DFT results

When Ca3ZnO4 (Cmmm) is calculated with r2SCAN (remark: doubtful), the hole mass (harmonic mean over directions) is 1.229 m_e.
We ran MGGAC on BeAg2TiSe4 (I-42m) and found that its hole mass (harmonic mean over directions) is 1.987 m_e.
When BaMgO2 (P4/nmm) is calculated with PBEsol (remark: doubtful), the hole mass (harmonic mean over directions) is 1.498 m_e.
When Fr2Li3Br5 (C2/m) is calculated with SOGGA, the hole mass (harmonic mean over directions) is 1.113 m_e.
When ZnAc2O4 (I4/mmm) is calculated with r2SCAN, the hole mass (harmonic mean over directions) is 0.702 m_e.
We ran HLE16 on SrGaAlS4 (P4/nbm) and found that its hole mass (harmonic mean over directions) is 1.225 m_e.
When Rb2PtF4Cl2 (I4/mmm) is calculated with r2SCAN-L (remark: doubtful), the hole mass (harmonic mean over directions) is 2.296 m_e.
When Be2Cd2HgTe5 (R3m) is calculated with r2SCAN, the hole mass (harmonic mean over directions) is 0.232 m_e.
We ran PBEsol on RbAgTe (P6_3/mmc) and found that its hole mass (harmonic mean over directions) is 0.111 m_e, its shear modulus (Hill average) is 15.52 GPa, its Young's modulus (Hill average) is 39.08 GPa, its elastic constant C11 is 73.99 GPa and its elastic constant C12 is 34.02 GPa.
When Y5LaN6 (C2/m) is calculated with r2SCAN, the hole mass (harmonic mean over directions) is 0.423 m_e.
When MgLaCuP2 (P3m1) is calculated with MVS, the hole mass (harmonic mean over directions) is 0.449 m_e.
We ran r2SCAN on Ba4SnSiTe8 (Pm) and found that its hole mass (harmonic mean over directions) is 0.363 m_e.
We ran r2SCAN on Sr2In2O5 (C2/m) (remark: doubtful) and found that its hole mass (harmonic mean over directions) is 1.574 m_e.
When RbLiMgO2 (C2/m) is calculated with PBEsol+D3 (remark: doubtful), the hole mass (harmonic mean over directions) is 3.089 m_e.
We ran r2SCAN+rVV10 on B4P3N (Imm2) and found that its hole mass (harmonic mean over directions) is 0.338 m_e and its highest zone-centre vibration of the computed cell is 1175 cm⁻¹.
When InGa4Sb2P3 (Cm) is calculated with r2SCAN, the hole mass (harmonic mean over directions) is 0.134 m_e, the highest zone-centre vibration of the computed cell is 357.1 cm⁻¹ and the energy of mixing from InGa4Sb5 and InGa4P5 in the Imm2 structure is 45.54 meV/atom.
When HfFeIrAl (F-43m) is calculated with TM, the hole mass (harmonic mean over directions) is 0.247 m_e.
When NaNCO (R3m) (at 2.5 GPa) is calculated with PBEsol, the hole mass (harmonic mean over directions) is 2.187 m_e.
We ran r2SCAN+rVV10 on YIn2BiSeS3 (Pm) and found that its hole mass (harmonic mean over directions) is 0.366 m_e.
When FrNa3I4 (Cmmm) is calculated with r2SCAN (remark: doubtful), the hole mass (harmonic mean over directions) is 1.037 m_e.
When Li2MgBrCl3 (Amm2) is calculated with BLYP (remark: doubtful), the hole mass (harmonic mean over directions) is 0.955 m_e.
We ran LDA on ScAgS2 (P-42_1m) and found that its hole mass (harmonic mean over directions) is 0.492 m_e, its shear modulus (Hill average) is 40.78 GPa, its Young's modulus (Hill average) is 106.0 GPa, its elastic constant C11 is 136.3 GPa and its elastic constant C12 is 60.84 GPa.
When Zn4S2SeTe (R3m) is calculated with PBEsol (remark: doubtful: the gap is so narrow that the bands may be inverted), the hole mass (harmonic mean over directions) is 0.231 m_e.
When RbK2TlI4 (P2/m) is calculated with vdW-DF-cx (remark: doubtful), the hole mass (harmonic mean over directions) is 2.012 m_e.
When SiBiS3 (P-31m) is calculated with r2SCAN+D3(BJ), the hole mass (harmonic mean over directions) is 0.737 m_e.
When Ca2SnTe3 (P-3m1) is calculated with WC, the hole mass (harmonic mean over directions) is 0.339 m_e.
When CsNa2LaBr6 (R3) is calculated with r2SCAN (remark: doubtful), the hole mass (harmonic mean over directions) is 2.325 m_e.
When LaLuNb2S8 (I-4) is calculated with TM, the hole mass (harmonic mean over directions) is 0.933 m_e.
We ran PBEsol on CsSbTeO6 (P312) and found that its hole mass (harmonic mean over directions) is 2.638 m_e, its shear modulus (Hill average) is 23.83 GPa, its Young's modulus (Hill average) is 62.06 GPa, its elastic constant C11 is 150.2 GPa and its elastic constant C12 is 73.22 GPa.
We ran PBEsol on Sr2Sn3O8 (C2/m) (remark: doubtful) and found that its hole mass (harmonic mean over directions) is 4.963 m_e.
We ran r2SCAN+rVV10 on W3Te2S4 (P1) and found that its hole mass (harmonic mean over directions) is 0.926 m_e, its highest zone-centre vibration of the computed cell is 405.1 cm⁻¹ and its energy of mixing from WS2 and WTe2 in the R3m structure is 14.29 meV/atom.
When CaB2ZrO6 (R-3c) is calculated with LDA, the hole mass (harmonic mean over directions) is 2.135 m_e.